[LAK on r²SCAN geometries] P-4m2 phase of GaAlAs2 in which beryllium substitutes for 12.5% of the aluminum atoms (1.4×10²¹ dopants per cm³), neutral dopants arranged periodically in an ordered alloy, fixed undoped r2SCAN cell, without spin-orbit interaction (remark: not checked against measurements): band velocity at the Fermi surface normalized to the undoped band's (corrected for the dopant array's band folding) = 1.01, Bloch spectral weight of the unfolded band at the Fermi level EF = 95 %, Be contribution to the band at the Fermi level = 2.0 %, host band weight on the substitution site before doping (at the Fermi surface) = 1.1 %